gas-phase reaction of Pt(CH3)2(COD) and TiCl4 yielding Pt(CH3)(COD)Cl and Ti(CH3)Cl3, cod: 1,5-cyclooctadiene by ωB97X-D3(BJ) => new Pt–Cl bond length in the first product 2.31 Å, Pt–Cl Mayer bond order in the first product (new bond) 0.78, Hirshfeld atomic charge of platinum in product 1 0.39 e, Ti–C internuclear separation for the new bond in the second-listed product 2.01 Å, Mayer's bond order for the new titanium-carbon bond in the second-listed product 1.20, Hirshfeld charge of the titanium atom in the second product 0.45 e